Calculated properties

Crystal; Case; Method; Remark; E_ads before reaction (negative = bound) [eV]
α-cristobalite SiO2(101) with 4.9 single silanols per nm²; "reaction Mg-O-H* + ZrCl4 → Mg-O-ZrCl3* + HCl (next cycle's ligand exchange; following O-H* + MgCp2 → O-Mg(C5H5)* + CpH and then O-Mg(C5H5)* + H2O → O-Mg(OH)* + CpH; the grafted Mg is bonded to two O and one OH of the surface), 1.63 nm² cell"; r²SCAN+rVV10; "not checked against measurements; includes a rearrangement of the surface; other bonds change too; the reference surface relaxed to a lower form; the starting fragment isn't quite the equation's; the surface rearranged as it relaxed"; -2.30